Computed values

| Formula | Symmetry | System | Functional | Remark | Calculated band gap [eV] | expt. |
|---|---|---|---|---|---|---|
| AuRb4Br3 | Cmmm | - | PBEsol | - | 3.4 | - |
| brownmillerite In2Sr2O5 | - | - | HISS | - | 3.0 | - |
| MgZn7Si4 | P-43m | - | HISS | - | 0.0 | - |
| Zn3Mg2O5 | I4/mmm | (001)-plane biaxial strain: +1% | HSE06 | - | 3.3 | Zn0.6Mg0.4O (alloy, wurtzite, P63mc): optical gap = 4.35 eV (film, 298 K, approximate, excitonic absorption edge, barrier layers, optical transmittance) |
| TaLaO4 | I41/a | (001)-plane biaxial strain: +2.4% | r2SCANh+SOC | - | 6.0 | - |
| Hg2SeTe | Pmm2 | - | r2SCAN | - | 0.0 | - |
| CaCdBr2 | R-3m | - | HSE06 | - | 2.1 | - |
| Sn2K2TeSe5 | P1 | - | evGW@r2SCAN | - | 2.7 | - |
| SnSiO4 | Cmmm | - | LDA | - | 2.1 | - |
| AlYH6 | R-3m | - | HSE06 | doubtful | 0.3 | - |
| Sn2Ge5C | Cmm2 | - | MS2 | - | 0.0 | - |
| BaMnWO6 | P312 | +1% uniaxial strain along [11-20] | evGW@r2SCAN | - | 4.6 | - |
| PdPt3 | I4/mmm | (001)-plane biaxial strain: +1.5% | HSE06 | - | 0.0 | - |
| WSeTe | Pm | - | DD-RSH-CAM | - | 1.4 | - |
| AlPtMoW | F-43m | - | HISS | - | 0.0 | - |
| AlInCu2OSe3 | P1 | - | HSE06 | - | 1.0 | - |
| Ga3AlRb4Si2Ge2 | Imm2 | +2.4% [001] uniaxial strain, lateral dimensions fixed | r2SCAN50 | doubtful: the k-mesh, or the interpolation on it, may be too coarse | 2.4 | - |
| LaCa4B3O10 | Cm | at p = 10 GPa | RS-DDH | - | 7.9 | - |
| H2GaCl5 | P1 | - | evGW0@r2SCAN | - | 8.3 | - |
| PbBi2HfO6 | R3 | - | HSE06 | - | 3.4 | - |
| Ga4SbP3 | P-43m | - | evGW@r2SCAN | - | 1.3 | - |
| SnAgCu | P4/nmm | - | PBEsol | - | 0.0 | - |
| Hg4CdSe4Te | Imm2 | - | PBEsol+U | - | 0.0 | - |
| GeSi7 | Cm | - | r2SCAN0 | - | 1.9 | - |
| Ni3CoFe2 | P2/m | in the unit cell of Fe2CoPt3 | HSE06 | doubtful: the cell isn't fully relaxed | 0.0 | - |
| TaZrN2 | P-62m | - | HSE06 | - | 0.0 | - |
| RuW | P4/nmm | - | HSE06 | - | 0.0 | RuW (phase not stated): band gap = 0 eV (a metal, no gap) |
| Ta5NbC4 | P4/m | at 1.5 GPa | r2SCAN | - | 0.0 | - |
| TaTi5 | P-1 | - | OFR2 | - | 0.0 | - |
| Ag3SO4F | P-43m | uniaxial [110] strain of -1% | DD-RSH-CAM | - | 4.8 | - |
| Al2AsSb | P-4m2 | -0.5% uniaxial strain along [110] | HSE06 | - | 1.3 | - |
| NbBSe | R-3m | +1.5% [1-100] uniaxial strain, lateral dimensions fixed | r2SCAN+D3(BJ) | - | 0.0 | - |